First-principles data

rhombohedral Na2ReBr6 (space group R-3, rhombohedral) / HSE06 (remark: without spin-orbit coupling) / electron complexity factor (HSE06) 1.5 / minimum eigenvalue of the electron effective mass tensor at the HSE06 level 4.20 m₀ / HSE06 electron effective mass along the heaviest direction 4.57 m₀ / HSE06 minimum direct CB1–CB2 splitting near the CBM 0.02 eV / assured electron complexity factor (HSE06) 0.8 / assured DOS mass md* for electrons from HSE06 3.95 m₀